{"formula": "CsCl-type CaCd", "xc": "r2SCAN meta-GGA", "ΔH_f [eV per atom]": -0.4}
{"formula": "Zr₂Fe₂Ni₅", "sg": "#12", "xc": "r2SCAN meta-GGA", "ΔH_f [eV per atom]": -0.3}